## Co1 Cu1 Ni4 (space group Cm)
GGA-PBE results
ρ_calc: 8.924 g/cm³
mean distance to the closest neighbouring atom: 2.471 angstrom
unit-cell edge length a: 9.247 angstrom
cell length b: 2.501 angstrom
c-axis lattice parameter: 5.968 angstrom
β angle of the conventional unit cell: 105.6 deg

## Hg1 Pd2 Pt1 (space group C2/m), (010) surface plane, 4.4 Å film
MACE-MPA-0 (machine-learned potential) results
surface energy γ: 1.26 J m⁻²

## TaNb (space group Cmmm), (010) surface, 9.3 Å film
r2SCAN meta-GGA results
computed energy gap: 0.00 eV

## C3 Ta1 Zr2 (space group I4/mmm), (001) surface plane, 20.6 Å film
GGA-PBE results
remark: doubtful: it includes the strain energy of another functional's geometry
surface energy γ: 1.48 J m⁻²

## Se1 Te1 Zr1 (space group P3m1), 2D form, 2 layers
PBE+D3(BJ) results
remark: doubtful
electron work function: 4.99 eV

## Al6 As3 N1 P2 (space group P31m)
HSE06+D3(BJ) results
computed widest DOS gap near the Fermi level E_F: 1.461 eV
computed E_LUMO − E_HOMO: 1.461 eV

## Hf1 O8 Ru2 Ta1 (space group C2/m)
HSE06 hybrid DFT results
total magnetic moment per atom: 0.25 μB per atom

## ordered MgS0.5Se0.5 (space group P3m1), (11-20) surface plane, 10.4 Å film
HSE06@PBE results
valence band maximum below the vacuum level: 6.95 eV

## ordered BeSe0.5S0.5 (space group P-4m2)
GGA-PBEsol results
ρ_calc: 3.454 g/cm³
mean distance to the closest neighbouring atom: 2.140 angstrom
average distance between Se and its 4 nearest neighbours: 2.201 angstrom
average distance between S and its 4 nearest neighbours: 2.120 angstrom

## HgZnSeTe (space group P3m1), (11-20) surface, 12.9 Å film
PBEsol+D3(BJ) results
remark: doubtful: it includes the strain energy of another functional's geometry
surface energy γ: 0.45 J m⁻²

## ordered Si1.5Ge0.5C (space group Imm2), (100) surface plane, 9.4 Å film
GGA-PBE results
valence band maximum below the vacuum level: 5.27 eV

## Mo1 S2 Se2 Ta1 (space group Cm), 2D form, 2 layers
PBE+D3(BJ) results
remark: doubtful
electron work function: 5.41 eV

## Al2 As1 In1 P2 (space group Imm2), (100) surface plane, 8.0 Å film
PBE+D3(BJ) results
electron affinity χ: 4.13 eV

## Ag (space group R-3m), (11-20) surface, 4.3 Å film
PET-OMAD-S (machine-learned potential) results
surface energy γ: 1.23 J m⁻²
experiment: Ag (Fm-3m): mean surface energy = 1.14 J/m²

## ordered CuAl0.5Ga0.5O2 (space group P-3m1), Zn_Cu defect, 1 in 8
SevenNet-0 (machine-learned potential) results
substitution energy E_sub: -0.21 eV

## ordered LiMg0.75Cd0.25 (space group R-3m), In_Mg defect (8-fold site), 1 in 12
GGA-PBEsol results
DOS within ~0.4 eV of E_F: 0.364 states/eV per atom

## Br1 Cl5 Cs6 (space group Cmmm)
GGA-PBE results
computed widest DOS gap near the Fermi level E_F: 4.976 eV
computed E_LUMO − E_HOMO: 4.976 eV

## Pd1 Pt1 Sn8 (space group C222)
GGA-PBEsol results
longitudinal wave speed c_L in a polycrystal: 3.569 km s⁻¹
polycrystalline transverse sound velocity: 1.874 km s⁻¹
elastic Debye temperature θ_D: 217.8 K

## Al1 Sb1, (110) surface plane, 13.1 Å film
r2SCAN meta-GGA results
surface energy γ: 0.65 J m⁻²

## ordered Cd0.75Hg0.25Se0.25Te0.75 (space group R3m), P_Se defect, 1 in 4
GGA-PBEsol results
computed widest DOS gap near the Fermi level E_F: 0.401 eV
computed E_LUMO − E_HOMO: 0.000 eV

## rock-salt ZrN (space group Fm-3m), (001) surface, 11.4 Å film
GGA-PBEsol results
remark: doubtful
electron work function: 2.36 eV
experiment: ZrN (Fm-3m): work function = 3.9 eV

## Ag3 Sn1, (100) thin film, about 7 Å thick, with Pd for the outermost Ag
GGA-PBE results
remark: doubtful
DOS within ~0.2 eV of E_F: 0.367 states/eV per atom

## Al2 Ce1 La1 Si2 (space group Imm2), (010) surface plane, 8.5 Å film
GGA-PBE results
electron work function: 3.53 eV

## tetragonal PbTiO3, Sb_Pb defect, 25% Sb
GGA-PBEsol results
remark: doubtful
net spin magnetisation per cell: 0.001 μB
largest on-site spin moment: 0.000 μB